crystal & symmetry & case & functional & remark & result \\
\hline
antipolar orthorhombic (Pbca) Hf0.5Zr0.5O2 with Nd on 12.5% of the cation sites and compensating vacancies on 3.12% of the O sites & - & stress-free, one quasi-random Hf14Zr14Nd4O62 cell & r²SCAN+rVV10 & not checked against measurements & total energy difference with respect to the polar Pca2_1 polymorph -1.6 meV per formula unit \\
gas-phase reaction Ti(NMe2)3(SMe) → Ti(NMe2)3 + SMe & - & - & ωB97M-V//PBE0-D3(BJ) & not checked against measurements; unsure, as CCSD(T) disagrees & bond dissociation enthalpy at 298 K 313.9 kJ mol⁻¹; ΔG_rxn at 298 K and 1 bar 265 kJ mol⁻¹; ΔG_rxn at 500 K and 1 bar 230 kJ mol⁻¹; ΔG_rxn at 700 K and 1 bar 195 kJ mol⁻¹ \\
low-density a-InGaZnO4 (ρ = 5.24 g/cm³) & - & O atom (bonded to 1 Ga and 2 Zn; 2.86 Å from the defect) at interstitial H (charge +1; as a hydroxyl; nearest metals Ga at 2.3 Å, Zn at 2.6 Å, Zn at 2.8 Å, Ga at 3.3 Å and In at 3.5 Å) & LAK on r²SCAN geometries & such values missed their lab check; a learned potential made the glass & C_Q(¹⁷O) 5.16 MHz \\
gas-phase dissociative ionization e⁻ + WCpH2 → WCpH⁺ + H + 2 e⁻ & - & - & B2GP-PLYP-D3(BJ)//ωB97X-D3(BJ) & not checked against measurements; a ground state's spin is unsure & thermodynamic threshold energy at 0 K 9.20 eV \\
Ba-doped, O-deficient tetragonal HfO2 (P42/nmc) with Ba on 9.38% of cation sites and compensating vacancies on 4.69% of O sites & - & stress-free, one quasi-random Hf29Ba3O61 cell & LDA & not checked against measurements; the tetragonal cell is distorted, and is tetragonal only on average & one third of the trace of the optical dielectric tensor 5.06 \\
monoclinic O2Zr & - & substitutional manganese on the zirconium site (Mn_Zr) & r²SCAN with HSE06 band edges & less sure for a partly filled d or f shell; the host's gap may be too narrow; this method missed its lab check & (0/-1) acceptor level above the valence band 2.43 eV; (0/-1) acceptor level below the conduction band 2.78 eV; (-1/-2) double acceptor level above the valence band 3.02 eV; (-1/-2) double acceptor level below the conduction band 2.18 eV \\
clean (0001) surface of cobalt & - & reaction WCl5 → WCl4* + Cl*, 0.84 nm² cell & r²SCAN+rVV10 & this method missed its lab check on barriers & ΔE‡ relative to the separated reactants -4.03 eV \\
reaction Cu(iPr-amd)* → Cu(CH3CH(CH3)NC(CH3)NC(CH3)CH3)* + H* on Cu(111) & - & iPr-amd: N,N'-diisopropylacetamidinate & rev-vdW-DF2 & this method missed its lab check & transition-state energy relative to the adsorbed reactant 0.79 eV; transition-state energy referenced to the vapor-phase reactant -2.15 eV \\
Ru adatom on a pseudomorphic monolayer of Cu on Ru(0001) & - & - & RPBE & not checked against measurements; the adatom is metastable, as it's lower once it enters or rearranges the surface; it may sink or react before it hops; it's partly embedded in the top layer; the added element's arrangement is assumed & hopping barrier along the easiest diffusion direction 0.371 eV; barrier for replacement of a surface-layer atom by the adatom (exchange process) 0.078 eV \\
N-vacancy defect near the interface between Si3N4 and Si(111) & - & 4.2 Å into the amorphous Si3N4 from interface 2, at a site bonded to 3 Si & TASK & one site in one model; one charge is only metastable; includes a wider rearrangement of the stack; not converged with the cell's size; the same calculation in HSE06 missed its lab check & Et − Ev (0/-1), Si 1.43 eV \\
trigonal FOY & - & substitutional phosphorus on the yttrium site (P_Y) & HSE06 & the host's gap may be too narrow & (+2/0) transition level above the valence band 4.17 eV; (+2/0) transition level below the conduction band 2.46 eV \\
the reactant complex of the gas-phase protolysis TaCl5 + H2O2 → Ta(OOH)Cl4 + HCl & - & singlet & ωB97X-D3(BJ) & - & H–Cl distance (bond formed in the reaction) 2.28 angstrom; MBO of the H–Cl bond that forms in the reaction 0.07 \\
polar o-phase (Pca21) HfO2 (100) film with 6 layers of metal ions and vacuum on both sides & - & polar axis c, at +1.5% biaxial strain, bare & HSE06 on r²SCAN+rVV10 geometries & this method missed its lab check; it may have no barrier to the lower form; only metastable; the k-mesh can miss a band edge & ionization energy (IE) from the bulk VBM to the mean vacuum level of the two faces 8.69 eV \\
polar orthorhombic (Pca21) ZrO2 with Si on 6.25% of the cation sites and uncompensated vacancies on 3.12% of the O sites & - & stress-free, one quasi-random Zr30Si2O62 cell & r²SCAN+rVV10 & not checked against measurements & average clamped static dielectric constant 25.4; one third of the trace of the optical dielectric tensor 5.30; low-frequency dielectric constant along [100], the long axis, at constant strain 20.1; εb at fixed strain (static) 26.9; κ along the polar axis c (static, fixed strain) 29.1 \\
NiSi(111) slab with one Sb atom substituted at the Si site 0.3 Å below its Ni/Si-terminated surface & - & axes b < a < c & RPBE on rescaled rev-vdW-DF2 geometries & the same calculation in rev-vdW-DF2 missed its lab check on pure metals & ΔE_sub (Sb from SbH3(g) − 3/2 H2(g), Si to Si(s)) -1.34 eV; segregation energy relative to the equivalent site 4.9 Å below the surface (negative if this site is favored) -1.78 eV \\
ZnO (bulk) & P63mc & etch reaction ZnO(s) + 2 HCl(g) + N2H4(g) → ZnCl2(N2H4)(g) + H2O(g) & ωB97M-V//r²SCAN+rVV10 & only r2SCAN+rVV10 has a lab check's verdict & total reaction energy per atom removed -0.98 eV \\